formula & symmetry & case & theory & remark & formation energy [eV] \\
\hline
Mo$_6$Ta$_5$Hf & Immm, orthorhombic & neutral hafnium-on-tantalum antisite defect (site 1 of 3), supercell size: 24 atoms, reference: pure elements & GGA-PBEsol & - & 0.51 \\
SnZn$_3$Sr$_2$Ge$_4$ & P$\bar{4}$m2, tetragonal & neutral germanium-on-zinc antisite defect (5-fold site), supercell size: 30 atoms, reference: pure elements & GGA-PBEsol & doubtful & 0.72 \\
TaAlPb$_2$O$_6$ & R$\bar{3}$, rhombohedral & neutral missing oxygen atom, supercell size: 40 atoms, reference: pure elements & r²SCAN & - & 5.76 \\
Ga$_2$Rh$_2$Ge & P$\bar{3}$m1, trigonal & neutral rhodium-on-germanium antisite defect, supercell size: 30 atoms, reference: pure elements & HSE & doubtful: it includes the strain energy of another functional's geometry & 1.41 \\
AlSc$_4$YN$_6$ & Pmm2, orthorhombic & neutral missing nitrogen atom (site 2 of 6), supercell size: 48 atoms, reference: pure elements & N12 & doubtful: it includes the strain energy of another functional's geometry & 2.07 \\
Ga$_4$Ni$_3$IrY$_2$ & P$\bar{4}$m2, tetragonal & neutral missing gallium atom (site 1 of 3), supercell size: 30 atoms, reference: pure elements & LDA & doubtful: it includes the strain energy of another functional's geometry & 2.03 \\
In$_2$KClBr$_2$ & I4/mmm, tetragonal & neutral missing bromine atom, supercell size: 30 atoms, reference: pure elements & HSE & doubtful: it includes the strain energy of another functional's geometry & 2.97 \\
Sn7Ge7Si2 & P3m1 & neutral Ge vacancy (site 1 of 7), 48-atom cell, from the pure elements & r2SCAN+D3(BJ)-ATM & doubtful & 2.05 \\